monoclinic HfO$_{2}$ in P2$_{1}$/c, Sn-Sn pair ($\mathrm{Sn_{Hf}}$–$\mathrm{Sn_{Hf}}$), in its lowest form at each charge; HSE (remark: not checked against measurements); relaxation volume (charge 0) 0.6 Å³; slope of the formation energy with tensile biaxial strain in the (001) plane (charge 0) 67 meV/%; slope of the formation energy with tensile strain under uniaxial stress along [100] (charge 0) 2 meV/%
wurtzite GaN, Mn-F pair ($\mathrm{Mn_{Ga}}$–$\mathrm{F_{i}}$), charge -1, spin 2, about Cs symmetry, nucleus: Ga with 4 N at 1.94 to 1.95 Å, 3.19 Å from the atom with the most spin, mean of 2 alike; DD-PBE0 on HSE06 geometries; quadrupole coupling eQVzz/h of ⁶⁹Ga 2.26 MHz; net spin on the atom (in its Voronoi cell) 0.009 electrons
Al$_{8}$SbAs$_{7}$ in F$\bar{4}$3m, Cr on the Al site, an ordered alloy, on the 16e site with 3 As + 1 Sb neighbours at a mean 2.49 Å; HSE (remark: less sure for a partly filled d or f shell; this method missed its lab check); transition level above valence band (+1/0) 0.17 eV; transition level below conduction band (+1/0) 1.49 eV; transition level above valence band (0/-1) 0.93 eV; transition level below conduction band (0/-1) 0.73 eV
HfZrO4 in Pc, Al on Hf's site next to Al on Hf's site, polar orthorhombic phase, Hf and Zr in alternate (001) planes, charge -1, spin 1/2, about C1 symmetry, nucleus: O with 1 Al at 1.86 Å, 1 Zr at 2.17 Å and 1 Hf at 2.26 Å, 2.86 Å from the atom with the most spin; DD-PBE0 on HSE06 geometries (remark: this charge is never the stable one); isotropic ¹⁷O hyperfine coupling a -5.85 MHz; axial ¹⁷O hyperfine coupling b (A∥ = a + 2b) -5.74 MHz; quadrupole coupling eQVzz/h of ¹⁷O 2.46 MHz; net spin on the atom (in its Voronoi cell) 0.032 electrons